First-principles data

1. AgCu2PS4 in Pmn21, +2.4% uniaxial strain along [010], other dimensions held: GGA-PBEsol (remark: doubtful) mean electronic relative permittivity 9.412, long-wavelength refractive index (mean over directions) 3.068
2. Mg₂NaRbP₂ in P4mm, tetragonal: GGA-PBEsol (remark: doubtful) mean electronic relative permittivity 6.729, long-wavelength refractive index (mean over directions) 2.594
3. HgMg3Te4 in Amm2, -2% uniaxial strain along [001]: GGA-PBEsol (remark: doubtful) mean electronic relative permittivity 7.362, long-wavelength refractive index (mean over directions) 2.713
4. Sr2Hf2ZrO8 in C2/m: EV93 mean electronic relative permittivity 3.643, long-wavelength refractive index (mean over directions) 1.909
5. RbKCs₂Te₂ in P-4m2, tetragonal: r²SCAN+D3(BJ)-ATM mean electronic relative permittivity 3.284, long-wavelength refractive index (mean over directions) 1.812, birefringence (extraordinary less ordinary index) 0.000
6. GaAsSSe₃ in P1, triclinic: GGA-PBEsol (remark: doubtful) mean electronic relative permittivity 9.613, long-wavelength refractive index (mean over directions) 3.100
7. Ag₄NaBr₅ in I4/mmm, tetragonal: EV93 mean electronic relative permittivity 4.549, long-wavelength refractive index (mean over directions) 2.133, birefringence (extraordinary less ordinary index) -0.026
8. ZnBeSe₂ in Pmn2₁, orthorhombic: GGA-PBEsol mean electronic relative permittivity 6.718, long-wavelength refractive index (mean over directions) 2.592
9. Ca₂PoTe in P4/mmm, tetragonal: r²SCAN mean electronic relative permittivity 6.311, long-wavelength refractive index (mean over directions) 2.512
10. Ba6HfO8 in Fm-3m, at 4 GPa: DFT-LDA mean electronic relative permittivity 3.998, long-wavelength refractive index (mean over directions) 2.000, birefringence (extraordinary less ordinary index) 0.000
11. Au₃Cu₃As₂ in Fmmm, orthorhombic: r²SCAN (remark: doubtful) mean electronic relative permittivity 10.40, long-wavelength refractive index (mean over directions) 3.224
12. B₂NP in Pmc2₁, orthorhombic: GAM (remark: doubtful) mean electronic relative permittivity 8.406, long-wavelength refractive index (mean over directions) 2.899
13. AlKSeTe in I2₁2₁2₁, orthorhombic, cell parameters taken from AgAlSeTe: SOGGA mean electronic relative permittivity 5.430, long-wavelength refractive index (mean over directions) 2.330
14. sodium bismuth disulfide in Pm, monoclinic: AK13 (remark: doubtful) mean electronic relative permittivity 10.11, long-wavelength refractive index (mean over directions) 3.180
15. Cd₂ZnMgTe₄ in Amm2, orthorhombic: r²SCAN mean electronic relative permittivity 6.899, long-wavelength refractive index (mean over directions) 2.627
16. Sr₄Se₃S in Pm-3m, cubic: GGA-PBEsol mean electronic relative permittivity 5.276, mean lattice thermal conductivity at 300 K 8.223 W/(m K), mean lattice thermal conductivity at 300 K with a single isotope of each element 8.392 W/(m K), long-wavelength refractive index (mean over directions) 2.297, birefringence (extraordinary less ordinary index) 0.000
17. Rb2ThAu2S4 in C2/m: r²SCAN (remark: doubtful) mean electronic relative permittivity 5.617, long-wavelength refractive index (mean over directions) 2.370
18. InTlSeCl₆ in I-4, tetragonal: r²SCAN mean electronic relative permittivity 4.510, long-wavelength refractive index (mean over directions) 2.124
19. Ag₂CuC₃N₃S₃ in Cm, monoclinic, (001)-plane biaxial strain: +3.6%, cell clamped out of plane: r²SCAN+D3(BJ)-ATM mean electronic relative permittivity 3.541, long-wavelength refractive index (mean over directions) 1.882
20. CuCNSe in R3m: EV93 mean electronic relative permittivity 4.660, long-wavelength refractive index (mean over directions) 2.159, birefringence (extraordinary less ordinary index) 0.502
21. MgK₂GeSeS₃ in Cm, monoclinic: r²SCAN mean electronic relative permittivity 4.165, long-wavelength refractive index (mean over directions) 2.041
22. In2Ga4AlP7 in Imm2, -2% uniaxial strain along [100]: GGA-PBEsol (remark: doubtful) mean electronic relative permittivity 10.47, long-wavelength refractive index (mean over directions) 3.235
23. cadmium gallium oxide in P-42m, tetragonal, +2.4% isotropic strain within the (001) plane: DFT-LDA mean electronic relative permittivity 4.045, long-wavelength refractive index (mean over directions) 2.011
24. Mg2BN2Br in C2/c: DFT-LDA mean electronic relative permittivity 3.765, long-wavelength refractive index (mean over directions) 1.940
25. hexagonal lanthanum(III) oxide: r²SCAN+D3(BJ)-ATM mean electronic relative permittivity 4.448, long-wavelength refractive index (mean over directions) 2.109, birefringence (extraordinary less ordinary index) -0.028 [measured: electronic permittivity 4 (refractive index squared), refractive index 2]
26. SnCuLa₃Se₇ in P6₃, hexagonal, +2.4% isotropic strain within the (0001) plane: r²SCAN+D3(BJ)-ATM mean electronic relative permittivity 7.889, long-wavelength refractive index (mean over directions) 2.809
27. CsScTe2 in R-3m: GGA-PBEsol (remark: doubtful) mean electronic relative permittivity 8.551, long-wavelength refractive index (mean over directions) 2.924
28. lead zirconium oxide in R-3, rhombohedral: r²SCAN mean electronic relative permittivity 4.536, long-wavelength refractive index (mean over directions) 2.130, birefringence (extraordinary less ordinary index) -0.142 [measured: PbZrO3 (Pbam): electronic permittivity 4.8, refractive index 2.2 (at 589 nm, greatest principal value)]
29. KLaPbSeTe₂ in Cmcm, orthorhombic, cell parameters taken from PbLaAgSeTe₂: GGA-PBEsol (remark: doubtful) mean electronic relative permittivity 13.57, long-wavelength refractive index (mean over directions) 3.683
30. LaKSSe in R3m, rhombohedral: r²SCAN mean electronic relative permittivity 4.587, long-wavelength refractive index (mean over directions) 2.142, birefringence (extraordinary less ordinary index) -0.281
31. KTlIn2Cl4 in P2/m, on the lattice of RbTlIn2Cl4: GGA-PBEsol mean electronic relative permittivity 4.241, long-wavelength refractive index (mean over directions) 2.059
32. Al₂Cd₂O₅ in Ima2, orthorhombic, cell parameters taken from Ca₂Al₂O₅: GGA-PBEsol (remark: doubtful) mean electronic relative permittivity 4.389, long-wavelength refractive index (mean over directions) 2.095